We ran DFT-HSE06 on a (100) film of K2CaBr4 (about 12 Å thick (on the ordered crystal's own axes)) and found that its ionization potential (IP) is 6.84 eV.

We ran DFT-r2SCAN on a zinc metasilicate(001) slab in Pnma (9.6 Å thin film) and found that its ionization potential (IP) is 7.09 eV.

When a neutral Se vacancy (site 4 of 5) in a sheet of TiSn4S5Se5 (30-atom cell) is calculated with DFT (LDA), the ionization potential (IP) is 6.05 eV.

When an Al₂BP₃(100) slab in Imm2 (5.4 Å thin film) is calculated with DFT (LDA), the ionization potential (IP) is 5.60 eV.

We ran r2SCAN+D3(BJ) on a nanosheet of InGaS₂ in P6₃mc (1L) (remark: doubtful) and found that its ionization potential (IP) is 6.79 eV.

When a nanosheet of indium(II) telluride in R3̄m (2-layer stack) is calculated with optB86b-vdW, the ionization potential (IP) is 5.21 eV.

We ran PBEsol+D3(BJ) on an α-dimagnesium tricarbide(100) slab (10.5 Å thin film) and found that its ionization potential (IP) is 4.78 eV.

We ran DFT (LDA) on a (110) film of BaPdTe (about 11 Å thick (on the ordered crystal's own axes), with Sr for the outermost Ba) and found that its ionization potential (IP) is 3.68 eV.

We ran WC on the (100) surface of Tl2HgSnTe4 in I-42m (8.4 Å film) and found that its ionization potential (IP) is 5.32 eV.

When the (010) surface of BaMgO2 in Pnma (5.2 Å film) is calculated with DFT-r2SCAN, the ionization potential (IP) is 3.86 eV.

We ran r2SCAN+D3(BJ) on a nanosheet of Sc₂Sb₂Se₃Te₃ in Cm (1L) (remark: doubtful) and found that its ionization potential (IP) is 5.05 eV.

When a LiMgInO₃(010) slab in Imm2 (10.7 Å thin film) is calculated with HSEsol, the ionization potential (IP) is 6.33 eV.

When a nanosheet of Hf₂ZrS₄Se₂ in Cm (2-layer stack) is calculated with DFT (LDA), the ionization potential (IP) is 6.11 eV.

When a SrCaHgAs₂(110) slab in Cmc2₁ (12.7 Å thin film) is calculated with HSE12s, the ionization potential (IP) is 3.38 eV.

When a nanosheet of Hf₂S₃Se in P3̄m1 (2-layer stack) is calculated with HSE06+D3, the ionization potential (IP) is 6.68 eV.

When a Na₂PdH₆(111) slab in Fm3̄m (8.3 Å thin film) is calculated with WC, the ionization potential (IP) is 5.70 eV.